NTi$_{3}$Y (Pm$\bar{3}$m, cubic) was studied in SevenNet-l3i5 (machine-learned potential), where its formation enthalpy equals -0.60 eV per atom.
Within DFT (LDA), 8H-ZnS (P63mc) is found to have an electron band mass of 0.16 m₀. As measured, ZnS (hexagonal (C6v)) has an electron mass of 0.28 m_e (single crystal).
Within DFT-r2SCAN, cubic SbNa3 (Fm-3m) (remark: doubtful) is found to have a calculated energy band gap of 1.20 eV. As measured, SbNa3 (α, P63/mmc) has a band gap of 1.1 eV.
Within DFT-r2SCAN, Cd$_{4}$SeTe$_{3}$ (P3m1, trigonal) is found to have a hole effective mass m$_{h}$* harmonically averaged over directions of 0.238 m₀.
Within DFT-PBEsol, B4 MgS (Cmc2₁ starting structure) is found to have an arithmetic mean of the Voigt and Reuss shear moduli of 17.81 GPa, an E$_{VRH}$ of 48.48 GPa, an energy relative to the rock-salt phase of 69.34 meV/atom, a Poisson's ratio (Hill) of 0.361 and a longitudinal sound velocity v$_{l}$ (polycrystalline) of 6.282 km s⁻¹.
Within PET-OMat-S (machine-learned potential), AlO$_{4}$Ta (Cmc2$_{1}$, orthorhombic) (biaxially strained by +1.5% in the (001) plane) is found to have a strain energy E$_{s}$ of 4.930 meV/atom and a direction-averaged in-plane stress σ$_{ip}$ (positive for tension) of 4.385 GPa.
Within DFT-PBEsol, SnGe (P63/mmc) (remark: doubtful: it relaxed to a cell whose proportions differ from the given one's by over 8%) is found to have a formation enthalpy of 0.14 eV per atom.
Within DFT-PBEsol, F$_{2}$NbSe (P4/mmm, tetragonal) is found to have a θ$_{D}$ from elastic constants of 385.1 K.
Within DFT (LDA), AlBaFS$_{2}$ (P4/mmm, tetragonal) is found to have a bulk modulus K of 85 GPa.
YGa2N3 (Immm) was studied in PET-OMAD-S (machine-learned potential) (remark: without LO-TO splitting), where its maximum zone-center phonon frequency (no LO-TO splitting) equals 565 cm^-1.
Within PET-MAD-S 1.6+D3(BJ) (machine-learned potential), GeHfS$_{3}$Se (P3m1, trigonal) is found to have a wavenumber of the lowest-lying optical phonon at the Brillouin zone centre (negative if imaginary) of 23.04 cm^-1.
Within PBE+D3(BJ), P$_{4}$S$_{5}$Se (Cm, monoclinic) (pressurized to 2 GPa) is found to have a longest Se–X distance (X = first-shell neighbor) of 2.454 angstrom and a relative change in volume ΔV/V$_{0}$ of -6.625 %.
GdCo2GeSi (I4mm) was studied in MACE-MPA-0 (machine-learned potential), where its arithmetic mean of the Voigt and Reuss shear moduli equals 74.86 GPa, its E$_{VRH}$ equals 188.2 GPa, its C11 equals 217.4 GPa, its C12 equals 74.53 GPa, its C13 equals 96.10 GPa and its C33 equals 193.1 GPa.
Within DFT-PBEsol, Ge$_{2}$Ta (I4/mmm, tetragonal) (same cell size and shape as MoGe$_{2}$) (remark: doubtful: differences from other cells or methods may come from unequal k-meshes, smearings or other settings) is found to have a wavenumber of the lowest-lying optical phonon at the Brillouin zone centre (negative if imaginary) of 195.6 cm^-1.
Within DFT (LDA), CdK$_{2}$Se$_{4}$Si (I$\bar{4}$, tetragonal) is found to have an electron band mass of 0.25 m₀.
InS (P6$_{3}$/mmc, hexagonal) was studied in PBE+D3(BJ), where its hole effective mass m$_{h}$* harmonically averaged over directions equals 0.261 m₀, its arithmetic mean of the Voigt and Reuss shear moduli equals 16.72 GPa, its E$_{VRH}$ equals 42.59 GPa, its C11 equals 75.15 GPa and its C12 equals 25.59 GPa.